Calculated properties

PBEsol predicts that D022 VAl₃(100) (3.8 Å film) (remark: doubtful: it includes the strain energy of another functional's geometry) has a surface energy γ of 2.06 J m-2.
HSE06 gives Al₂NP(112̄0) [P3m1, trigonal] (5.2 Å film) a conduction band minimum below the vacuum level of 3.56 eV.
HSE03 predicts that GeSnO₄ [Cmmm, orthorhombic] has a theoretical largest energy gap near the Fermi level of 2.725 eV and a theoretical energy gap between occupied and unoccupied states of 2.725 eV.
r²SCAN gives ZrHf₂TiN₄ [Cm, monoclinic] (remark: doubtful: it includes the strain energy of another functional's geometry) a formation energy referenced to the C2/m phases of ZrTi₃N₄ and ZrHf₃N₄ of 2.722 meV/atom.
SevenNet-0 (machine-learned potential) gives Mg2CdZnO4 [R-3m] an incompressibility of 154 GPa.
PBEsol gives WMoSi₄(110) [Cmme, orthorhombic] (5.9 Å film) a surface energy γ of 2.76 J m-2.
PBE gives a freestanding sheet of TiSnSe₄ [P2/m, monoclinic] (2 layers) an electron work function of 5.69 eV.
LDA gives a substitutional arsenic impurity at the silicon site (As_Si) (next to 4 Pd, 2 Pt and 2 Si) in PtPdSi₂ [Pmc2₁, orthorhombic] (1 in 16) a DOS within ~0.4 eV of EF of 0.272 states/eV per atom.
PBEsol predicts that a neutral palladium-on-zinc antisite defect (Pd_Zn) in Li₂Pd₄ZnSn [R3̄m, rhombohedral] (32-atom cell, from the pure elements) has an energy of formation of 1.17 eV.
PET-OMat-S+D3(BJ) (machine-learned potential) predicts that InGaSe₂ [P3̄m1, trigonal] has an atomic volume of 27.0 Å^3/atom.
MACE-MPA-0 (machine-learned potential) predicts that LiNbO3-type LiTaO₃(112̄0) (5.2 Å film) has a surface energy γ of 0.95 J m-2.
PBE predicts that CsKPtCl₃Br₃(112̄0) [R3m, rhombohedral] (11.2 Å film) has a surface energy γ of 0.07 J m-2.
LDA predicts that a freestanding sheet of Mn₂SeTe [P4mm, tetragonal] (3 layers) has a DOS within ~0.2 eV of EF of 0.665 states/eV per atom, an electron spin polarization in an energy window around EF of 47.55 % and a max. atomic spin moment ms of 1.587 μB.
HSE06@PBE gives SnSiGe₂(110) [I4̄2d, tetragonal] (4.2 Å film, hydrogen-capped) an IP of 5.28 eV.
LDA gives a substitutional germanium impurity at the aluminum site (Ge_Al) in Be₂Ir₄GaAl [R3̄m, rhombohedral] (1 in 4) (remark: doubtful: the average over energy may be far from the value at the Fermi level itself, and can even change the other way) a DOS within ~0.4 eV of EF of 0.251 states/eV per atom.
PET-OMat-S (machine-learned potential) gives Co2NiGe [Fm-3m] a C11 of 188.1 GPa, a C12 of 192.7 GPa and a C44 of 124.0 GPa.